Calculated properties

Crystal; Symmetry; System; Method; Result
Hf2SiGeO8; I-4m2; -; SevenNet-l3i5+D3(BJ) (machine-learned potential); "isotropic shear modulus μ (Hill approximation) 93.98 GPa; isotropic Young's modulus in the Voigt–Reuss–Hill (VRH) scheme 246.9 GPa; second-order elastic constant C11 398.8 GPa; second-order elastic constant C12 80.29 GPa; second-order elastic constant C13 147.0 GPa; second-order elastic constant C33 458.3 GPa"
GaW4GeC2; P-6m2; -; MACE-MPA-0 (machine-learned potential); "isotropic shear modulus μ (Hill approximation) 82.93 GPa; isotropic Young's modulus in the Voigt–Reuss–Hill (VRH) scheme 220.9 GPa; second-order elastic constant C11 322.2 GPa; second-order elastic constant C12 146.3 GPa; second-order elastic constant C13 183.8 GPa; second-order elastic constant C33 298.2 GPa"
Ni3BaSi; P4/nmm; -; SevenNet-0 (machine-learned potential); "isotropic shear modulus μ (Hill approximation) 31.11 GPa; isotropic Young's modulus in the Voigt–Reuss–Hill (VRH) scheme 83.67 GPa; second-order elastic constant C11 115.2 GPa; second-order elastic constant C12 75.60 GPa; second-order elastic constant C13 69.37 GPa; second-order elastic constant C33 152.6 GPa"
BiKF6; R-3; -; PBEsol; "isotropic shear modulus μ (Hill approximation) 6.55 GPa; isotropic Young's modulus in the Voigt–Reuss–Hill (VRH) scheme 16.89 GPa; second-order elastic constant C11 24.98 GPa; second-order elastic constant C12 11.26 GPa; second-order elastic constant C13 5.86 GPa"
PtCo4In; P-6m2; -; MACE-MPA-0 (machine-learned potential); "isotropic shear modulus μ (Hill approximation) 25.59 GPa; isotropic Young's modulus in the Voigt–Reuss–Hill (VRH) scheme 73.32 GPa; second-order elastic constant C11 246.5 GPa; second-order elastic constant C12 235.8 GPa; second-order elastic constant C13 75.50 GPa; second-order elastic constant C33 363.3 GPa"
AuNb6Mo; Amm2; -; PET-MAD-S 1.6 (machine-learned potential); "isotropic shear modulus μ (Hill approximation) 46.31 GPa; isotropic Young's modulus in the Voigt–Reuss–Hill (VRH) scheme 125.6 GPa; νH 0.357; longitudinal sound velocity vl (polycrystalline) 4.565 km/s; vt (polycrystal) 2.155 km/s; Debye temperature (elastic) 277.0 K"
In2S2Se; R-3m; on the lattice of Sb2S2Se; rev-vdW-DF2; "isotropic shear modulus μ (Hill approximation) 15.83 GPa; isotropic Young's modulus in the Voigt–Reuss–Hill (VRH) scheme 37.51 GPa; second-order elastic constant C11 89.40 GPa; second-order elastic constant C12 27.33 GPa; second-order elastic constant C13 5.13 GPa"
W6Ti3Hf5; Pm; -; PET-OMat-S (machine-learned potential); "isotropic shear modulus μ (Hill approximation) 36.20 GPa; isotropic Young's modulus in the Voigt–Reuss–Hill (VRH) scheme 100.6 GPa; νH 0.389; longitudinal sound velocity vl (polycrystalline) 3.761 km/s; vt (polycrystal) 1.601 km/s; Debye temperature (elastic) 205.7 K"
CdCs2GeO4; I-4; -; MACE-MPA-0 (machine-learned potential); "isotropic shear modulus μ (Hill approximation) 14.26 GPa; isotropic Young's modulus in the Voigt–Reuss–Hill (VRH) scheme 38.57 GPa; second-order elastic constant C11 87.93 GPa; second-order elastic constant C12 24.80 GPa; second-order elastic constant C13 37.55 GPa; second-order elastic constant C33 41.76 GPa"
Pd4Pt3; R3; -; PET-OMat-S (machine-learned potential); "isotropic shear modulus μ (Hill approximation) 41.79 GPa; isotropic Young's modulus in the Voigt–Reuss–Hill (VRH) scheme 117.2 GPa; second-order elastic constant C11 271.1 GPa; second-order elastic constant C12 170.5 GPa; second-order elastic constant C13 154.8 GPa; second-order elastic constant C33 288.2 GPa"
RuNi2Pt12; I4/m; -; SevenNet-0 (machine-learned potential); "isotropic shear modulus μ (Hill approximation) 47.04 GPa; isotropic Young's modulus in the Voigt–Reuss–Hill (VRH) scheme 131.7 GPa; second-order elastic constant C11 274.3 GPa; second-order elastic constant C12 176.8 GPa; second-order elastic constant C13 208.2 GPa; second-order elastic constant C33 238.0 GPa"
monoclinic SrC2; -; -; PET-OMat-S (machine-learned potential); "isotropic shear modulus μ (Hill approximation) 10.53 GPa; isotropic Young's modulus in the Voigt–Reuss–Hill (VRH) scheme 29.26 GPa; νH 0.389; longitudinal sound velocity vl (polycrystalline) 4.278 km/s; vt (polycrystal) 1.822 km/s; Debye temperature (elastic) 227.9 K"